HSE06+D3 run on Sn₅S₂Se₈ (space group C2/m, No. 12), free-standing 2D crystal, 2 layers finished: E_vac − E_VBM = 6.62 eV
DFT-PBEsol run on In2GaP2As (space group Cm), (010) surface, 8.2 Å film finished: E_vac − E_VBM = 5.13 eV
DFT-HSE06 run on Sr₂RuH₆ (space group Fm3̄m, No. 225), (110) slab, 5.3 Å film finished: E_vac − E_VBM = 4.63 eV
rev-vdW-DF2 run on BaAgAsTe₃ (space group P2₁/m, No. 11), (110) slab, 11.6 Å film finished: E_vac − E_VBM = 4.24 eV